[r²SCAN on r²SCAN+rVV10 geometries] (2×2)-O/Ru(0001) (0.25 ML, hcp hollow), intact adsorbed Ru(EtCp)2, coverage 0.99 × 10¹⁴ cm⁻²: work function after adsorption = 3.96 eV
[r²SCAN on r²SCAN+rVV10 geometries] clean NiSi(010) (Pnma setting, b the shortest axis), intact adsorbed TaCl5, coverage 0.89 × 10¹⁴ cm⁻² (remark: the thin slab distorts; the surface is metastable, as it has a lower form; at best metastable, as a reacted form is lower): work function after adsorption = 5.17 eV
[r²SCAN on r²SCAN+rVV10 geometries] clean Mo(110), adsorbed product of the step N2H4 → NHNH2* + H* (N2H4 dissociates at a bond to H), coverage 0.89 × 10¹⁴ cm⁻² (remark: the product may have lower forms): work function after adsorption = 3.84 eV
[r²SCAN on r²SCAN+rVV10 geometries] Ir(111), with a quarter layer of O in fcc hollows (2×2), intact adsorbed hexafluoroacetylacetone (enol), coverage 0.98 per nm² (remark: a bond of the surface opens): work function after adsorption = 5.73 eV
[r²SCAN on r²SCAN+rVV10 geometries] clean (110)-oriented RuAl surface, intact adsorbed tricarbonyl(2,3-dimethylbutadiene)ruthenium, coverage 1.00 × 10¹⁴ cm⁻² (remark: at best metastable, as a reacted form is lower): work function after adsorption = 4.24 eV